Computed values

Within ωB97X-D3(BJ), gaseous MoH2Cl⁺ (quintet, rearranged, cation of: chlorodihydridomolybdenum) is found to have a shortest Mo-H distance of 2.026 Å and a Mo-Cl distance of 2.206 Å. Within ωB97X-D3(BJ), gaseous MoH2F2⁺ (doublet, rearranged, cation of: difluorodihydridomolybdenum) is found to have a shortest Mo-H distance of 1.795 Å and a shortest Mo-F distance of 1.767 Å. Within PBE0-D3(BJ), gaseous [MoH4]2 is found to have a shortest Mo-H distance (centre to ligand) of 1.650 Å, a longest Mo-H distance (centre to ligand) of 2.049 Å, an intrinsic atomic orbital charge on the central Mo of 0.64 e, a Bader charge on the central Mo of 1.25 e and a distance between the two central atoms of 2.388 Å. Within ωB97X-D3(BJ), gaseous MoH6⁻ (doublet, anion of: molybdenum hexahydride) is found to have a shortest Mo-H distance (center to ligand) of 1.690 Å, a longest Mo-H distance (center to ligand) of 1.790 Å, a smallest H-Mo-H angle of 65 degrees and a largest H-Mo-H angle of 140 degrees.